First-principles data

When the (110) surface of Pd8ZnIn2 (C2/m) (3.9 Å film) is calculated with DFT-HSE06 (remark: doubtful: it includes the strain energy of another functional's geometry), the E_surf is 1.4 J m⁻².
When a (101)-oriented tetragonal Br₄Cs₂I₂Sn surface (I4/mmm, no. 139) (film thickness 12.8 Å) is calculated with DFT (LDA) (remark: doubtful: it includes the strain energy of another functional's geometry), the E_surf is 0.1 J m⁻².
We ran DFT-r2SCAN on a (112̄0)-oriented trigonal Al₆Ni₃Pt surface (P3m1, no. 156) (film thickness 4.1 Å) and found that its E_surf is 1.8 J m⁻².
We ran PET-OMAD-S (machine-learned potential) on a (101)-oriented tetragonal GaRhSr surface (P4/nmm, no. 129) (film thickness 15.0 Å) and found that its E_surf is 0.8 J m⁻².
We ran vdW-DF3-opt1 on a (100)-oriented tetragonal AlBaCuSi₂ surface (I4̄m2, no. 119) (film thickness 6.5 Å) (remark: doubtful: it includes the strain energy of another functional's geometry) and found that its E_surf is 1.0 J m⁻².
We ran DFT-HSE06 on the (010) surface of Ag5Cu4 (Fmm2) (11.8 Å film) (remark: doubtful: it includes the strain energy of another functional's geometry) and found that its E_surf is 0.9 J m⁻².
When a (101)-oriented tetragonal MnSb₂Sr surface (P4/nmm, no. 129) (film thickness 8.1 Å) is calculated with MACE-MPA-0 (machine-learned potential) (remark: not the ground state), the E_surf is 0.4 J m⁻².
We ran r²SCAN+SOC on the (10-10) surface of YIrBi (P-62m) (19.7 Å film) (remark: doubtful: it includes the strain energy of another functional's geometry) and found that its E_surf is 1.0 J m⁻².
We ran DFT-HSE06 on a (100)-oriented monoclinic Ni₅Pt₂ surface (C2/m, no. 12) (film thickness 11.9 Å) (remark: doubtful: it includes the strain energy of another functional's geometry) and found that its E_surf is 1.8 J m⁻².
When a (010)-oriented monoclinic Al₂O₇Si₂ surface (P2₁/c, no. 14) (film thickness 14.0 Å) is calculated with MS0 (remark: doubtful: it includes the strain energy of another functional's geometry), the E_surf is 1.2 J m⁻².
When a (001)-oriented orthorhombic BaGe₃Sr surface (Cmcm, no. 63) (film thickness 10.5 Å) is calculated with optB88-vdW (remark: doubtful: it includes the strain energy of another functional's geometry), the E_surf is 0.6 J m⁻².
We ran r²SCAN+rVV10 on a (0001)-oriented hexagonal CrPt₃ surface (P6₃/mmc, no. 194) (film thickness 4.5 Å) and found that its E_surf is 2.1 J m⁻².
We ran SevenNet-0 (machine-learned potential) on a (100)-oriented tetragonal Ba₂Ge₂OY₂ surface (I4/mmm, no. 139) (film thickness 9.3 Å) and found that its E_surf is 0.6 J m⁻².
When a (100)-oriented tetragonal ordered ZnS₀.₂Se₀.₄Te₀.₄ surface (I4̄m2, no. 119) (film thickness 4.1 Å) is calculated with PET-OMAD-S (machine-learned potential), the E_surf is 0.3 J m⁻².
When a (112̄0)-oriented trigonal Ag₅Cu surface (P3̄m1, no. 164) (film thickness 8.5 Å) is calculated with DFT-r2SCAN, the E_surf is 1.1 J m⁻².
When the (100) surface of Ba4Sr3Ca2 (C2/m) (9.0 Å film) is calculated with DFT-PBEsol, the E_surf is 0.5 J m⁻².
When a (010)-oriented monoclinic As₂B₄PSb surface (Cm, no. 8) (film thickness 3.4 Å) is calculated with DFT-r2SCAN, the E_surf is 1.0 J m⁻².
We ran DFT-PBEsol on a (100)-oriented orthorhombic ordered Mg₀.₂Cd₀.₄Hg₀.₄Te surface (Imm2, no. 44) (film thickness 9.2 Å) and found that its E_surf is 0.2 J m⁻².
When the (010) surface of Rb2HOBr (P21/m) (8.8 Å film) is calculated with PBEsol+D3(BJ) (remark: doubtful: it includes the strain energy of another functional's geometry), the E_surf is 0.3 J m⁻².
We ran DFT-r2SCAN on a (100)-oriented orthorhombic CuIn₂La surface (Cmcm, no. 63) (film thickness 9.0 Å) and found that its E_surf is 1.1 J m⁻².
When a (001)-oriented tetragonal Ba₂S₄V surface (I4/mmm, no. 139) (film thickness 15.6 Å) is calculated with DFT-PBEsol, the E_surf is 0.3 J m⁻².
We ran DFT-r2SCAN on a (112̄0)-oriented rhombohedral FeNiPdPt surface (R3m, no. 160) (film thickness 8.0 Å) and found that its E_surf is 1.9 J m⁻².
We ran HSEsol on a (001)-oriented trirutile-type nickel tantalate surface (film thickness 13.5 Å) (remark: doubtful: it includes the strain energy of another functional's geometry) and found that its E_surf is 2.6 J m⁻².
When the (11-20) surface of YZrB4 (P6/mmm) (9.6 Å film) is calculated with DFT-PBEsol, the E_surf is 3.1 J m⁻².
When a (110)-oriented tetragonal CuPt₄ surface (I4/m, no. 87) (film thickness 8.6 Å) is calculated with DFT-PBEsol, the E_surf is 2.5 J m⁻².
When a (0001)-oriented trigonal CoNi₂ surface (P3̄m1, no. 164) (film thickness 6.0 Å) is calculated with DFT-PBEsol, the E_surf is 2.2 J m⁻².
We ran DFT-r2SCAN on a (001)-oriented orthorhombic CoY₃ surface (Pnma, no. 62) (film thickness 6.2 Å) and found that its E_surf is 1.1 J m⁻².
When the (100) surface of BaVAs2O8 (C2/m) (4.1 Å film) is calculated with DFT-r2SCAN, the E_surf is 1.4 J m⁻².
When a (112̄0)-oriented hexagonal AsAuSr surface (P6₃/mmc, no. 194) (film thickness 6.7 Å) is calculated with TM (remark: doubtful: it includes the strain energy of another functional's geometry), the E_surf is 0.9 J m⁻².
When the (11-20) surface of Fe3Co3Ni (R3m) (3.7 Å film) is calculated with DFT-r2SCAN, the E_surf is 2.4 J m⁻².
We ran DFT (LDA) on a (101̄0)-oriented hexagonal RhYZn surface (P6̄2m, no. 189) (film thickness 18.3 Å) (remark: doubtful: it includes the strain energy of another functional's geometry) and found that its E_surf is 1.6 J m⁻².
When a (100)-oriented tetragonal Al₂Cu₅Ga surface (I4/mmm, no. 139) (film thickness 4.2 Å) is calculated with DFT-HSE06 (remark: doubtful: it includes the strain energy of another functional's geometry), the E_surf is 1.1 J m⁻².